{"formula": "Ag2 Ba3 Mg4", "sg": "C2/m, #12", "xc": "r2SCAN", "mean net atomic charge of Ba from Bader analysis [e]": 1.03, "mean net atomic charge of Mg from Bader analysis [e]": 0.24, "mean net atomic charge of Ag from Bader analysis [e]": -2.02}